With PBEsol + Landauer transport, we obtain for interstitial B at the (011) twin boundary in MnP-type NiSi (3.01 solute atoms per nm²) (remark: the same calculation in r2SCAN missed its lab check on pure metals' clean boundaries; may not be converged) a solute contribution to the specific grain boundary resistance of 0.56 fΩ m², a specific resistance (resistance × area) of 2.34 fΩ m², a mean electron reflectivity of 57.2 % and a G/A (Landauer) of 0.2441 ×10¹⁵ S/m². Calculations on single Rh atom on S-deficient freestanding monolayer 1T-TiS2, one S atom removed from the top surface (deposited from above, final relaxed position) with r2SCAN+rVV10 (remark: this method missed its lab check) yield a height relative to the layer mid-plane (negative below) of 1.66 Å. With ωB97M-V//ωB97X-D3(BJ), we obtain for the gas-phase dissociative electron attachment e⁻ + HfCl2(NMe2)2 → HfCl2(NMe2) + NMe2⁻ (remark: not checked against measurements) a thermodynamic threshold energy at 0 K of 3.69 eV. With harmonic transition-state theory on RPBE//rev-vdW-DF2, we obtain for the reaction MoCp(CO)2(NO)* → Mo(cyclo[CCHCHCHCH])(CO)2(NO)* + H* on Mo(110) precovered with 1.7 (Cp) per nm² (1.75 nm² surface supercell) (remark: the barrier may be too high, as the path starts above the reactants' lowest state; may be too fast, as any rise to the separated fragments isn't counted) a log10 of the reactive sticking coefficient at 300 °C, neglecting site blocking by the layer of -1.6.